Calculations on the reaction NH3* → NH2* + H* on Ru(0001) precovered with 2.0 tmm per nm² (1.02 nm² cell, tmm: trimethylenemethane) with RPBE//rev-vdW-DF2 (remark: any barrier to entering the layer is left out) yield an energy of the activated complex relative to the reactant in the gas phase of 0.95 eV.